{"compound": "aqueous Al-N scission with H3PO4 as the etching species (Al(OH)2(H2O)-NHAl(OH)2(H2O) cluster for AlN)", "system": "extra explicit waters: 3, etchant: 1 M, path: new group binds to the metal first", "method": "r²SCAN-D4/SMD//B3LYP-D4", "remark": "this method missed its lab check; includes the metal's uptake of water; the metal may hold too few waters; forms with a further bridge, which can be much lower, were left out", "G(reactant complex) − G(separated reactants) at 25 °C [kJ/mol]": -38.6, "G(TS1) − G(separated reactants) for Al–O formation at 25 °C [kJ/mol]": -19.3, "free energy of the product complex with respect to the isolated reactants at 25 °C [kJ/mol]": -121.3}